Simulation summary

formula; symmetry; system; theory; remark; result
ordered Sr0.25Ca0.75SnO3; Pm, #6; -; r²SCAN+D3(BJ)-ATM; -; "theoretical largest energy gap near the Fermi level 3.113 eV; theoretical E_gap (HOMO-LUMO) 3.113 eV"
KAg2VO4; I-42m; (100) surface, 8.7 Å film; DFT-LDA; -; valence band maximum below the vacuum level 5.7 eV
MgBi2O6; P42/mnm; Ir substituting for Bi, 1 in 8; r²SCAN+rVV10; -; substitution energy E_sub 0.5 eV
ordered In0.5Ga0.5S0.5Te0.5; P-6m2, #187; neutral antisite Te on the S sublattice (Te_S), 32-atom cell, from the pure elements; r²SCAN+rVV10; -; ΔE_f 0.4 eV
NaLiZnSe2; C2/m, #12; (110) face, 3.8 Å film; HISS; -; theoretical energy band gap 3.9 eV
MoAlSb; I4mm, #107; -; r2SCAN meta-GGA; -; ΔE_f -0.1 eV/atom
WTiSi2; Pmn21, #31; -; MACE-MPA-0 (machine-learned potential); doubtful: it relaxed to a cell whose proportions differ from the given one's by over 8%; ΔE_f -0.4 eV/atom
Ca3InGa; Cmcm, #63; (001) face, 7.9 Å film; HLE17; -; theoretical energy band gap 0.0 eV
CrPd3Au; C2/c, #15; -; r2SCAN meta-GGA; not the ground state; volume per atom 15 A^3/atom
Sc3TaNb2C6; C2/m, #12; -; r2SCAN meta-GGA; -; minimum interatomic distance 2.221 Å
MoCo3Si5; P3m1, #156; (11-20) face, 5.7 Å film; DFT (PBEsol); -; theoretical energy band gap 0.0 eV
Hf4Ti2Al3C3; C2/c; -; vdW-DF3-opt1; -; density of states within about 0.4 eV of the Fermi energy 0.383 states/eV per atom